Simulation summary

reaction of Al(C2H5)Cl2 with HCl to form AlCl3 and C2H6 in the gas phase | transition-state theory with Eckart tunneling on ωB97M-V//ωB97X-D3(BJ) (remark: this method missed its lab check on rates) | high-pressure-limit log₁₀(reaction efficiency per collision) at 100 °C -6.0 | high-pressure-limit log₁₀(reaction efficiency per collision) at 200 °C -5.6 | high-pressure-limit log₁₀(reaction efficiency per collision) at 300 °C -5.3 | high-pressure-limit log₁₀(reaction efficiency per collision) at 400 °C -5.1
Al4Sb3As (P-43m), K on Al's site, an ordered alloy | DD-RSH-CAM (remark: spin-orbit coupling matters here, and is left out; a charge may not be stable) | acceptor ionization energy (0/−) 0.47 eV | (0/−) CTL below the CBM 1.00 eV